DFT results

Calculations on the orthorhombic HfMoN₂ (100) surface [Pnnm, No. 58] (5.0 Å thin film) with PBEsol yield a mean nearest-neighbor separation of 2.100 angstrom, a z_max − z_min of the slab's atomic positions of 3.733 angstrom and a closest atom–atom distance of 2.072 angstrom.

With r2SCAN, we obtain for the (110) surface of xenotime YPO4 [I41/amd] (9.7 Å film) a mean nearest-neighbor separation of 1.666 angstrom, a z_max − z_min of the slab's atomic positions of 9.113 angstrom and a closest atom–atom distance of 1.529 angstrom.

Calculations on an isolated sheet of rhombohedral GeBi₂Te₄ [R3m, No. 160] (thickness of 2 layers) with rev-vdW-DF2 yield a mean nearest-neighbor separation of 3.035 angstrom, a vertical distance between the top and bottom atoms of 25.32 angstrom and a mean interlayer distance of 14.05 angstrom.

Calculations on the orthorhombic PtNiAl₂ (100) surface [Pmn2₁, No. 31] (4.1 Å thin film) with PBE yield a mean nearest-neighbor separation of 2.488 angstrom, a z_max − z_min of the slab's atomic positions of 2.119 angstrom and a closest atom–atom distance of 2.447 angstrom.

Calculations on the (10-10) surface of K3BrI2 [P-3m1] (4.3 Å film) with PBE yield a mean nearest-neighbor separation of 3.265 angstrom, a z_max − z_min of the slab's atomic positions of 3.955 angstrom and a closest atom–atom distance of 3.226 angstrom.

Calculations on an isolated sheet of trigonal PtSSe [P3̄m1, No. 164] (thickness of 3 layers) with PBE+D3(BJ) yield a mean nearest-neighbor separation of 2.446 angstrom, a vertical distance between the top and bottom atoms of 12.27 angstrom and a mean interlayer distance of 4.866 angstrom.

With PBE, we obtain for the orthorhombic Ru₂PSb (100) surface [Pmn2₁, No. 31] (4.7 Å thin film) a mean nearest-neighbor separation of 2.385 angstrom, a z_max − z_min of the slab's atomic positions of 3.756 angstrom and a closest atom–atom distance of 2.277 angstrom.

Calculations on an isolated sheet of monoclinic FeTaSe₄ [Cm, No. 8] (thickness of 2 layers) with PBE+D3(BJ) (remark: doubtful) yield a mean nearest-neighbor separation of 2.443 angstrom, a vertical distance between the top and bottom atoms of 9.648 angstrom and a mean interlayer distance of 6.270 angstrom.

Calculations on the rhombohedral SrZrO₂ (112̄0) surface [R3m, No. 160] (7.3 Å thin film) with r2SCAN yield a mean nearest-neighbor separation of 2.099 angstrom, a z_max − z_min of the slab's atomic positions of 5.877 angstrom and a closest atom–atom distance of 1.934 angstrom.

With PBE, we obtain for the rutile VO₂ (100) surface [P4₂/mnm, No. 136] (4.6 Å thin film) a mean nearest-neighbor separation of 1.799 angstrom, a z_max − z_min of the slab's atomic positions of 4.183 angstrom and a closest atom–atom distance of 1.795 angstrom.

Calculations on the orthorhombic Ga₄AlP₅ (100) surface [Imm2, No. 44] (5.8 Å thin film) with PBE yield a mean nearest-neighbor separation of 2.359 angstrom, a z_max − z_min of the slab's atomic positions of 4.319 angstrom and a closest atom–atom distance of 2.338 angstrom.

Calculations on the orthorhombic PdNiSi₂ (010) surface [Pmn2₁, No. 31] (5.3 Å thin film) with LDA yield a mean nearest-neighbor separation of 2.310 angstrom, a z_max − z_min of the slab's atomic positions of 4.223 angstrom and a closest atom–atom distance of 2.249 angstrom.

Calculations on the trigonal CoNi₂Si₆ (101̄0) surface [P3̄m1, No. 164] (9.9 Å thin film) with PBE yield a mean nearest-neighbor separation of 2.298 angstrom, a z_max − z_min of the slab's atomic positions of 8.734 angstrom and a closest atom–atom distance of 2.243 angstrom.

With PBEsol, we obtain for orthorhombic Hf₂V₂TiN₅ [Immm, No. 71] a mean nearest-neighbor separation of 2.107 angstrom, a unit cell dimension a of 3.055 angstrom, a unit-cell edge length b of 4.328 angstrom, a unit-cell parameter c of 15.11 angstrom and an average distance d_avg from V to the 6 nearest atoms of 2.140 angstrom.

With PBE, we obtain for the trigonal GaAl₅N₆ (101̄0) surface [P31m, No. 157] (4.7 Å thin film) a mean nearest-neighbor separation of 1.837 angstrom, a z_max − z_min of the slab's atomic positions of 3.264 angstrom and a closest atom–atom distance of 1.799 angstrom.

Calculations on the hexagonal WN (101̄0) surface [P6₃/mmc, No. 194] (7.3 Å thin film) with PBEsol yield a mean nearest-neighbor separation of 2.113 angstrom, a z_max − z_min of the slab's atomic positions of 6.207 angstrom and a closest atom–atom distance of 2.098 angstrom.